[DD-PBE0 on HSE06 geometries] o-HfO2 in Pca2_1, N_O–H_i complex, charge -1, spin 1/2, on the O site with 3 Hf at a mean 2.10 Å, about C1 symmetry, nucleus: Hf with 7 O at 2.06 to 2.22 Å, 3.54 Å from the atom with the most spin (remark: this charge is never the stable one; the electron may be partly the host's own): net unpaired spin inside the atomic Voronoi polyhedron = 0.022 electrons
[GGA-PBEsol] Sc-W co-doped m-HfO2 (P21/c), 12.5 cat% Sc and 6.25 cat% W, zero external stress, random alloy modelled by one Hf26Sc4W2O64 SQS (remark: not checked against measurements): shortest lattice parameter of the pseudocubic cell = 5.079 angstrom, pseudocubic lattice parameter bpc, with apc ≤ bpc ≤ cpc = 5.161 angstrom, longest pseudocubic lattice constant = 5.250 angstrom